When Fe4PtPd3 in P4/mmm is calculated with r²SCAN, the formation energy is -0.18 eV per atom. We ran SG4 on Ca5MgSe6 in No. 189 and found that its formation energy is -1.69 eV per atom. We ran PET-OMat-S (machine-learned potential) on ZrPd8 in No. 139 and found that its formation energy is -0.44 eV per atom. When ZrCr2MnO8 in Cm is calculated with PBEsol, the formation energy is -2.16 eV per atom. We ran PET-MAD-S 1.6 (machine-learned potential) on TiPd2Ag4 in C2/m and found that its formation energy is -0.18 eV per atom. We ran r²SCAN on MnCrSi2 in No. 4 and found that its formation energy is -0.25 eV per atom. We ran LDA on BaCu2TiS4 in I222 (remark: doubtful: it includes the strain energy of another functional's geometry) and found that its formation energy is -1.15 eV per atom. We ran r2SCAN+rVV10 on Mn5Pt4Au in No. 123 (remark: not the ground state) and found that its formation energy is -0.61 eV per atom. When Sc2O in No. 186 is calculated with PBEsol, the formation energy is -2.05 eV per atom. When PdNiIn4 in No. 123 is calculated with LDA (remark: doubtful: it includes the strain energy of another functional's geometry), the formation energy is -0.30 eV per atom. We ran r²SCAN on Sc2HfAs3 in No. 139 and found that its formation energy is -1.47 eV per atom. When EuLaPd2As2 in P-3m1 is calculated with PBEsol, the formation energy is -1.18 eV per atom.